[HSEsol] AlTaO4 (space group C2/m): calculated maximum bandgap in the neighbourhood of the Fermi energy = 5.719 eV, calculated gap between the highest occupied and lowest unoccupied levels = 5.719 eV
[GGA-PBE] disilicon carbide (Si2C) (space group C222_1), (010) slab, 7.3 Å thin film (remark: doubtful: the cells may differ in a second way, such as a distortion that only some of them made, so their differences needn't come from the stated change): work function φ = 4.52 eV